{"compound": "Cs₄MgAsP", "space_group": "No. 160", "method": "hybrid DFT (HSE06)", "θD^el [K]": 114.2}
{"compound": "VZnCd₂Ga₃", "space_group": "No. 12", "method": "DFT (r2SCAN)", "θD^el [K]": 332.6}
{"compound": "Y₆AsS₅", "space_group": "No. 12", "method": "DFT (r2SCAN)", "θD^el [K]": 385.6}
{"compound": "GaAl3As2Sb2", "space_group": "Pm", "method": "PET-OMAD-S+D3(BJ) (machine-learned potential)", "θD^el [K]": 300.2}
{"compound": "Cs2TlSb", "space_group": "P21/m", "method": "DFT (PBEsol)", "θD^el [K]": 91.00}
{"compound": "InVSe₂", "space_group": "No. 187", "method": "DFT (PBEsol)", "θD^el [K]": 243.8}
{"compound": "Zr₂Pt₃Si₄", "space_group": "No. 64", "method": "DFT (PBEsol)", "θD^el [K]": 373.7}
{"compound": "V₉Te₅Se₃", "space_group": "No. 1", "method": "MACE-MPA-0 (machine-learned potential)", "θD^el [K]": 260.6}
{"compound": "Hf3Rh2CuGaAl2", "space_group": "Amm2", "method": "DFT (PBEsol)", "θD^el [K]": 352.4}
{"compound": "ordered BaAl₀.₂₅In₀.₇₅SnH", "space_group": "No. 156", "method": "MACE-MPA-0 (machine-learned potential)", "θD^el [K]": 229.9}
{"compound": "AuInSTe", "space_group": "No. 8", "method": "DFT (PBEsol)", "θD^el [K]": 119.1}
{"compound": "ZrGe2", "space_group": "P21/m", "method": "DFT (r2SCAN)", "θD^el [K]": 412.7}
{"compound": "ordered Al₀.₅Ga₀.₅PTe₂Se₂", "space_group": "No. 1", "method": "hybrid DFT (HSE06)", "θD^el [K]": 169.1}
{"compound": "La₂Ru₂Al", "space_group": "No. 15", "method": "DFT (PBEsol)", "θD^el [K]": 214.7}
{"compound": "SrBe₂PAs", "space_group": "No. 107", "method": "DFT (PBEsol)", "θD^el [K]": 387.9}
{"compound": "BaSrCrNbO₆", "space_group": "No. 216", "method": "hybrid DFT (HSE06)", "remark": "not the ground state", "θD^el [K]": 608.0}
{"compound": "Sr₃Au₂Sn₄", "space_group": "No. 12", "method": "DFT (r2SCAN)", "θD^el [K]": 206.0}
{"compound": "Ca₃STe₂", "space_group": "No. 194", "method": "DFT (PBEsol)", "θD^el [K]": 273.6}
{"compound": "Ni3Al2", "space_group": "Fdd2", "method": "DFT (PBEsol)", "θD^el [K]": 492.9}
{"compound": "Ag₂GeS₃", "space_group": "No. 9", "method": "DFT (PBEsol)", "θD^el [K]": 221.4}
{"compound": "BaSrCu2O8", "space_group": "P1", "method": "SevenNet-0 (machine-learned potential)", "remark": "doubtful: it relaxed to a cell whose proportions differ from the given one's by over 8%", "θD^el [K]": 252.8}
{"compound": "Rb2CdF4", "space_group": "I4/mmm", "method": "PBEsol+D3", "θD^el [K]": 265.4}
{"compound": "LaFePtB₂", "space_group": "No. 22", "method": "DFT (PBEsol)", "remark": "doubtful: it relaxed to a cell whose proportions differ from the given one's by over 8%", "θD^el [K]": 408.3}
{"compound": "NbNiCuAl", "space_group": "No. 119", "method": "DFT (r2SCAN)", "θD^el [K]": 390.0}